Q: What does ωB97M-V//ωB97X-D3(BJ) give for the gas-phase dissociative ionization e⁻ + Ga(EtCp)Me2 → Ga(EtCp)Me + CH3⁺ + 2 e⁻ (remark: not checked against measurements)?
A: The thermodynamic threshold energy at 0 K is 12.86 eV.

Task: estimate the r2SCAN-D4//PBE0-D3(BJ) result for the gas-phase reaction BCl2(NEt2) → BCl2(NHEt) + C2H4 (remark: not checked against measurements).
Answer: single-step barrier height in enthalpy at 298 K 317.3 kJ mol⁻¹

Task: estimate the DFT-r2SCAN result for an O atom (bonded to 4 In; 3.21 Å from the defect) at an O vacancy (charge +2; the missing O was bonded to 2 In, 1 Ga and 1 Zn; nearest metals Zn at 2.1 Å, In at 2.4 Å, Ga at 2.5 Å, In at 2.7 Å and Zn at 3.3 Å) in amorphous In-Ga-Zn oxide (In:Ga:Zn = 3:1:1) (remark: such values missed their lab check; a learned potential made the glass; includes a lasting rearrangement of the glass; the sign means little, as η is near 1).
Answer: ¹⁷O quadrupole coupling constant (C_Q) 2.27 MHz and electric field gradient asymmetry parameter 0.94

Task: estimate the RPBE ΔSCF on r2SCAN+rVV10 geometries result for a surface Cu atom (bonded to 9 Cu, and to C of the adsorbate; 0.1 Å above the adsorbate-free surface's top heavy atom; one of 3 alike) beside reacted tricarbonyl(1,3-cyclohexadiene)ruthenium (split into C8H8O2Ru (on Cu) and CO (on Cu)) on pristine Cu(111) (surface coverage 1.14 nm⁻²) (remark: its lab check passed, but had no case like this; other products may be lower).
Answer: Cu 2p3/2 XPS peak position on a Fermi-referenced binding-energy scale calibrated with one measured line 933.01 eV and binding energy offset of the copper 2p3/2 photoemission peak from the substrate's own peak 0.20 eV

Task: estimate the harmonic transition-state theory on RPBE//rev-vdW-DF2 result for the reaction Ru(chd)(CO)3* → Ru(CO)3* + chd* on Ru/Si-terminated CsCl-type RuSi(110) (chd: 1,3-cyclohexadiene) (remark: the path may rise further; only an estimate, as no saddle converged; the reactant is unbound in this method, so this means little).
Answer: log₁₀ of the forward rate constant k$_f$ (s⁻¹) at 200 °C 5.3, log₁₀ of the forward rate constant k$_f$ (s⁻¹) at 300 °C 6.5 and log₁₀ of the forward rate constant k$_f$ (s⁻¹) at 400 °C 7.3

Task: estimate the rev-vdW-DF2 result for the reaction CH3CH2I* → CH2CH2I* + H* on Ru(0001) precovered with 5.9 CH3 per nm² (1.02 nm² cell) (remark: this method missed its lab check on clean surfaces' barriers; any barrier to entering the layer is left out; the saddle is mainly another motion than the bond's breaking; further bonds break past the saddle; the top lies below the separated reactants or products).
Answer: apparent activation energy relative to the gas-phase reactant -0.83 eV

Q: What does DFT-PBEsol give for the band of the symmetric Si-H stretch of SiH3 bonded to Ge (one mode per cell) at the reacting site after the step SiH3CH3(g) → SiH3* + CH3* (at neighbouring atoms of two dimers in one row (bare Ge and bare Ge)) on otherwise H-covered Si(001)-2×1 (2.4 nm² cell) (remark: the product may have lower forms)?
A: The mean bond length ⟨r⟩ of the stretching bonds is 1.500 Å.

Q: What does r2SCAN on r2SCAN+rVV10 geometries give for a surface O atom (bonded to H and Si, and to Ta of the adsorbate; donating an H bond to O; level with the adsorbate-free surface's top heavy atom) beside the adsorbed product of the step Ta-O-H* + Hf(NMe2)4 → Ta-O-Hf(NMe2)3* + HNMe2 (earlier: TaCl5 binds at O-H and loses Cl as HCl, then H2O replaces the grafted group's Cl with OH, releasing HCl (four times)) on α-cristobalite SiO$_2$(101) surface with 4.9 single silanol groups per nm² (surface coverage 0.61 nm⁻²) (remark: the product may have lower forms)?
A: The ground-state q$_{Bader}$(O) is -1.51 e and the O Bader charge (core-hole state, incl. hole charge) is -0.90 e.

Q: What does r2SCAN+rVV10 give for polar orthorhombic (Pca21) HfO2 with Gd on 6.25% of the cation sites, Sc on 6.25% of the cation sites and compensating vacancies on 3.12% of the O sites (stress-free, one quasi-random Hf28Gd2Sc2O62 cell)?
A: The effective coordination of O atoms is 3.4 and the average bond length l$_{av}$ of O is 2.131 Å.

Q: What does r2SCAN+rVV10 give for the H$_2$O$_2$/monoclinic HfO$_2$($\bar{1}$11) adsorption system, bare surface (molecular adsorbate, areal density 0.76 nm⁻²) (remark: at best metastable, as a reacted form is lower in r2SCAN+rVV10)?
A: The sum of the net atomic Bader charges over the adsorbate is -0.07 e and the adsorption-induced vacuum level shift is 0.26 eV.

Task: estimate the r2SCAN+rVV10//rev-vdW-DF2 result for the reaction MoOCl4(g) + 5/2 Si2H6(g) → MoSi2(s) + 2 SiCl2(g) + SiO(g) + 15/2 H2(g) (remark: this method missed its lab check, putting depositions too far uphill).
Answer: reaction energy (electronic) 0.46 eV, Gibbs reaction energy at 200 °C, all gases at 1 bar each -3.83 eV, Gibbs reaction energy at 300 °C, all gases at 1 bar each -4.63 eV and Gibbs reaction energy at 400 °C, all gases at 1 bar each -5.44 eV

Task: estimate the rev-vdW-DF2 result for surface decomposition of AlCl3F* to AlCl3* + F* on the Al termination of Al3Ta(110) (remark: this method puts whole depositions too far uphill).
Answer: reaction energy with each species adsorbed separately 0.15 eV

Task: estimate the DFT-HSE06 result for P$_{\mathrm{Al}}$ in alpha-Al$_2$O$_3$ in R$\bar{3}$c (charge -1, spin 1/2, about C3 symmetry, nucleus: O with 3 Al at 1.78 to 1.88 Å, 2.62 Å from the atom with the most spin, mean of 3 alike).
Answer: isotropic part of the ¹⁷O hyperfine tensor -18.3 MHz, electron–nuclear dipolar coupling constant T for ¹⁷O (A∥ = A$_{iso}$ + 2T) -4.31 MHz, ¹⁷O nuclear quadrupole coupling e²Qq/h 3.05 MHz, asymmetry parameter η 0.65, net spin within the atom's Voronoi cell 0.030 electrons and integrated s spin density inside the atomic PAW sphere 0.002 electrons

Task: estimate the DFT-r2SCAN result for F trapped at a vacancy of Si in TiSi2 in Fddd (F next to 2 Ti and 1 Si, including the vacancy's formation, F taken from HF with release of H2, removed Si referred to the pure element) (remark: not checked against measurements).
Answer: heat of solution without zero-point correction 2.09 eV and heat of solution with zero-point correction 2.02 eV

Task: estimate the ωB97X-D3(BJ) result for the gas-phase ligand exchange Pt(MeCp)(CH3)3 + AlH3 → PtH(MeCp)(CH3)2 + AlH2(CH3).
Answer: Pt-H distance (new bond, first product) 1.54 Å, BO_Mayer(Pt–H) of the new bond in product 1 0.87, Hirshfeld charge q(Pt) in the first product 0.41 e, Al–C internuclear separation for the new bond in the second-listed product 1.95 Å, MBO(Al–C) for the new bond in the second product 1.07 and charge on the aluminum centre in the second product by Hirshfeld partitioning 0.52 e

Task: estimate the harmonic transition-state theory on RPBE//rev-vdW-DF2 result for the reaction Rh(MeCp)(chd)* + O* → Rh(MeCp)* + cyclo[CH(O)CHCH2CH2CHCH]* on Rh(211) (chd: 1,3-cyclohexadiene) (remark: the barrier may be too low, as DFT didn't follow the whole path; DFT didn't follow the whole path).
Answer: lg(k$_{rev}$/s⁻¹) at 300 °C, site-normalised, unit coverages -8.9

Q: What does LAK on r2SCAN geometries give for an O atom (bonded to 2 In and 1 Ga; 2.72 Å from the defect) at an O vacancy (charge +2; the missing O was bonded to 1 In and 2 Ga; nearest metals Ga at 2.1 Å, In at 2.4 Å, Ga at 2.5 Å, Ga at 3.2 Å and Ga at 3.4 Å) in amorphous phase of In-Ga-Zn-O with 1:2:1 cation stoichiometry (remark: such values missed their lab check; a learned potential made the glass)?
A: The ¹⁷O quadrupole coupling constant (C_Q) is 5.34 MHz.

Task: estimate the r2SCAN ΔSCF result for the Li$_{\mathrm{Zn}}$–V$_{\mathrm{O}}$ complex in B4 ZnO (charge -1, atom: Li with 3 O at 1.90 to 1.91 Å, part of the defect) (remark: such values missed their lab check, which had only other elements).
Answer: Li 1s core-level shift with respect to Li_Zn in the -1 charge state 0.50 eV, initial-state term of ΔE$_B$(Li 1s) (reference: Li on the Zn site, defect charge -1) 0.62 eV and final-state contribution to the Li 1s core-level shift relative to Li on the Zn site in charge state -1 -0.12 eV

Q: What does harmonic transition-state theory on RPBE//rev-vdW-DF2 give for the reaction cyclo[CH(SiI3)CHCHCHCH]* → cyclo[CH(SiI2)CHCHCHCH]* + I* on Si-terminated TaSi2(10-12) (remark: the reactant is unbound in this method, so this means little)?
A: The log₁₀ of the forward rate constant k$_f$ (s⁻¹) at 200 °C is -0.5, the log₁₀ of the forward rate constant k$_f$ (s⁻¹) at 300 °C is 1.8 and the log₁₀ of the forward rate constant k$_f$ (s⁻¹) at 400 °C is 3.5.

Task: estimate the LDA on r2SCAN+rVV10 geometries result for Si impurity replacing Zr at the 180° DW on (100) in the polar o-phase (Pca2_1) of ZrO$_2$ (tetragonal order parameter of equal sign on both sides, polar layers in registry, charge q = 0, defect at (0, 0, 0) referred to the nonpolar parent cell, 51 Å² of wall per defect, wall moves by O shifting within its tetrahedral cation cage) (remark: not checked against measurements; the defect partly reverses its neighbours; the wall slides freely from some places; the fixed cell favours places midway through a step; depends on the cell's width; a well on the path isn't counted; only estimated from the clean wall's barrier).
Answer: overall migration barrier of the domain wall past the defect in the easier direction 0.684 eV and largest overall uphill energy for the domain wall to get past the defect, harder of the two directions 1.177 eV

Q: What does B3LYP-D4/C-PCM with no outer waters give for the aqueous species Co(OH)$_2$(H$_2$O)$_4$⁺ (singlet with an octahedral ligand arrangement)?
A: The largest harmonic vibrational wave number ν̃ is 3793 1/cm.

Task: estimate the PBE0-D3(BJ)/SMD//B3LYP-D4 with no outer waters and a literature proton hydration energy result for the aqueous half-reaction [Mn(HO2)(H2O)5]²⁺ + e⁻ ⇌ [Mn(HO2)(H2O)5]⁺ (ligand, in any protonation state: peroxide) (remark: the same calculation in ωB97M-V/SMD missed its lab check; the method's mean absolute error on like measurements is 0.38 V; spin-contaminated).
Answer: standard redox potential (vs. SHE) 0.91 V

Task: estimate the r2SCAN+rVV10 result for F impurity replacing O at the 180° DW on (010) in the polar o-phase (Pca2_1) of HfO$_2$ (no sign change of the tetragonal X$_2$⁻ mode, polar layers in register, net charge +1, defect at fractional position (0.25, 0.75, 0.25) of the nonpolar parent, O site with CN = 3, wall area 53 Å² per defect, wall migration by the shift-inside path (O stays in its cation tetrahedron)) (remark: not checked against measurements).
Answer: intrinsic domain-wall motion barrier (no defect) for the same wall area 0.264 eV

Q: What does r2SCAN+rVV10 give for the reaction O-H* + Hf(MeCp)2Me2 → O-Hf(MeCp)2Me* + CH4 (Hf(MeCp)2Me2 = dimethylbis(methylcyclopentadienyl)hafnium) on hydroxylated m-ZrO$_2$($\bar{1}$11) with 4.5 bridging OH/nm² (lateral cell area: 1.33 nm²)?
A: The d$_{TS}$(H–C) of the bond formed in the reaction is 1.48 Å, the d$_{TS}$(Hf–O) of the bond formed in the reaction is 2.15 Å, the d$_{TS}$(O–H) of the bond cleaved in the reaction is 1.14 Å, the d$_{TS}$(Hf–C) of the bond cleaved in the reaction is 2.63 Å, the lower bound on the imaginary frequency of the transition state is 828 1/cm and the zero-point energy difference between the transition state and the separated reactants is -0.03 eV.

Q: What does DFT-r2SCAN give for an O atom (bonded to 1 In and 2 Ga; 3.02 Å from the defect) at an O vacancy (charge 0; the missing O was bonded to 2 In and 1 Ga; nearest metals In at 1.9 Å, In at 1.9 Å, Ga at 3.0 Å, In at 3.1 Å and Ga at 3.5 Å) in InGaZnO$_4$ with an amorphous structure (remark: such values missed their lab check; a learned potential made the glass)?
A: The ¹⁷O quadrupole coupling constant (C_Q) is 5.59 MHz and the electric field gradient asymmetry parameter is 0.66.

Q: What does B2GP-PLYP-D3(BJ)//ωB97X-D3(BJ) give for gaseous CF3OCH3 (name: methyl trifluoromethyl ether)?
A: The vertical IP is 12.34 eV and the AIE is 11.47 eV.

Q: What does harmonic transition-state theory on RPBE//rev-vdW-DF2 give for the fragmentation of surface-bound Mo(HBr)(NH) into surface-bound Mo(NH) and HBr on the (001) face of beta-Mo$_2$N terminated by molybdenum and nitrogen?
A: The log₁₀ of the forward rate constant k$_f$ (s⁻¹) at 200 °C is 8.1, the log₁₀ of the forward rate constant k$_f$ (s⁻¹) at 300 °C is 8.9 and the log₁₀ of the forward rate constant k$_f$ (s⁻¹) at 400 °C is 9.4.

Task: estimate the CCSD(T)//PBE0-D3(BJ) result for the gas-phase reaction InMe2(CH2tBu) → InMe2 + CH2tBu (remark: not checked against measurements).
Answer: bond dissociation energy at 298 K (as an enthalpy) 259.3 kJ mol⁻¹

Task: estimate the scalar-relativistic ωB97M-V result for a neutral N atom interacting with a neutral Ru atom in vacuum (energy: CM frame, scattering: classical, potential: repulsive part, state: lowest found) (remark: not checked against measurements).
Answer: transport cross section at 100 eV 2.34 Å², transport cross section at 300 eV 1.49 Å², transport cross section at 1000 eV 0.752 Å² and transport cross section at 3000 eV 0.336 Å²

Q: What does HSE06 on r2SCAN geometries give for an H atom (neighbours Ga at 1.68 Å (which has 4 O), Ga at 1.68 Å (4 O); nearest O at 2.39 and 2.55 Å) at an O vacancy holding one H (charge 0; as H on metal; the missing O was bonded to 3 Ga; nearest metals Ga at 1.5 Å, Ga at 2.0 Å, Ga at 2.7 Å, Zn at 2.8 Å and Zn at 3.4 Å) in amorphous ternary oxide containing gallium and zinc in a mole ratio of 2 to 1 (remark: a learned potential made the glass; this form is never the stable one in HSE06)?
A: The local s spin magnetization inside the PAW sphere is 0.001 electrons.

Q: What does PBE0-D3(BJ)//ωB97X-D3(BJ) give for the gas-phase dissociative ionization e⁻ + AlH(NMe2) → Al(NMe2) + H⁺ + 2 e⁻ (remark: not checked against measurements)?
A: The thermodynamic threshold energy at 0 K is 15.44 eV.

Task: estimate the DFT-r2SCAN result for an O atom (bonded to 3 In and 1 Ga; 3.10 Å from the defect) at interstitial H (charge +1; as a hydroxyl; nearest metals In at 2.4 Å, In at 2.8 Å, In at 2.8 Å, In at 2.9 Å and Ga at 3.0 Å) in amorphous phase of In-Ga-Zn-O with 4:1:1 cation stoichiometry (remark: not checked against measurements; a learned potential made the glass; without the cell's charged background, about 0.2 eV higher per unit of positive charge; with the core hole its sign may differ).
Answer: initial-state ΔBE(O 1s) vs. the O mean in the defect-free film 0.36 eV and defect-induced initial-state shift in the O 1s binding energy of the same atom -0.04 eV